Simulation summary

## a Σ19(331) grain boundary in Ir with P in hole 1
LDA (VASP, on a learned potential's structure, spin orbit: True) results
segregation energy normalized by the number of defects: -2.05 eV
grain boundary energy: -0.47 J/m2

## a-Ti0.50Si0.50/Si interface model 14 with Se_Si in plane 2 (site 1, 4 Si in the first shell)
r2SCAN results
ΔV on dopant incorporation: -3.22 Å³
energy left over after taking out the dopant atom: 0.00020 eV
absolute residual volume change after dopant removal: 0.12 Å³

## In for Si in plane 2 (site 3, with 1 Ti and 4 Si as neighbours) at a contact of amorphous Ti0.62Si0.38 on Si, sample 2
HSE06 with spin–orbit coupling results
segregation energy relative to the bulk: -1.01 eV
electron Schottky barrier shift Δφ_Bn: 0.219 eV

## a Σ11(113) grain boundary in Cu with S in hole 2 and O for its tight atom, in a 2-fold cell
PET-MAD (a learned potential) results
segregation energy normalized by the number of defects: -0.26 eV
grain boundary energy: -0.0400 J/m2
excess free volume: 1.26 Å

## As hopping along O-Si⁴⁺-O at a Si(111)/SiO2 interface, model E (around 34: Si-O-Si 155° and 145°) at +3.7% strain with charge +1
HSE06 (CP2K, on a learned potential's structure) results
formation energy (references: atom in bulk crystalline Si, host with the same charge): 2.31 eV

## Ga for Si in plane 3 (site 1, with 4 Si as neighbours) at a contact of amorphous Ti0.50Si0.50 on Si, sample 2
r2SCAN results
ΔV on dopant incorporation: -0.584 Å³
energy left over after taking out the dopant atom: 0.00055 eV
absolute residual volume change after dopant removal: 0.021 Å³

## phosphorus dopant occupying germanium site 6, surrounded by 7 Ti, 1 Ge and 1 Si, in the film of an a-Ti0.50(Si,Ge)0.50-on-Si0.5Ge0.5 contact (sample 4)
r2SCAN (VASP, relaxed) results
segregation energy relative to the bulk: -1.31 eV
electron Schottky barrier shift Δφ_Bn: 0.07 eV
ΔV on dopant incorporation: 0.234 Å³

## Σ7(123) grain boundary in Mo, second form, with C for its tight atom
r2SCAN (VASP, on a learned potential's structure, cutoff ev: 450, mesh ang: 32, semicore: True) results
segregation energy normalized by the number of defects: -2.92 eV

## fluorine migrating in charge state -1 along Si⁰-Si²⁺-O (entry 45, with 2.32 Å Si-Si bond and 139° Si-O-Si angle) at the model B interface between (111) silicon and SiO2
HSE06 (VASP, on relaxed structures, arrangements: 3) results
energy change ΔE of the diffusion jump: -1.62 eV

## second configuration of the Ir Σ27(115) GB with interstitial C at site 1
r2SCAN results
segregation energy normalized by the number of defects: -2.07 eV
grain boundary energy: 0.0800 J/m2
excess free volume: 0.536 Å

## sodium migration step along an O-Si⁴⁺-O unit with 116° and 148° Si-O-Si bridges in the amorphous SiO2 network (structure D, around site 18)
r2SCAN (CP2K, relaxed) results
defect formation energy relative to the atom in c-Si: -2.26 eV

## Ru(31-40) GB
r2SCAN (our DFT code, on a learned potential's structure, mesh ang: 46) results
grain boundary energy: 1.99 J/m2

## -1%-strained Pd(1 ML)/Rh(111) surface with adsorbed oxygen
the mean of r2SCAN and BEEF-vdW results
adsorption energy of atomic oxygen at 1/4 monolayer coverage: -0.93 eV
energy to exchange the top two layers with adsorbed oxygen: -0.17 eV atom⁻¹

## oxygen on the (111) face of palladium with a layer of platinum just beneath the top atomic layer
the mean of r2SCAN and BEEF-vdW results
adsorption energy of atomic oxygen at 1/4 monolayer coverage: -1.34 eV
frequency of the oxygen vibration normal to the surface at 1/4 ML coverage: 459 1/cm
energy to exchange the top two layers with adsorbed oxygen: 0.11 eV atom⁻¹

## Σ5(310) iridium grain boundary with silicon occupying interstitial position 1
r2SCAN results
segregation energy normalized by the number of defects: -1.09 eV
excess free volume: 0.790 Å

## a Σ13(510) grain boundary in Cu, second form, with O in hole 2
r2SCAN+rVV10 (VASP, on a learned potential's structure, cutoff ev: 450, mesh ang: 32) results
segregation energy normalized by the number of defects: -0.98 eV
grain boundary energy: 0.65 J/m2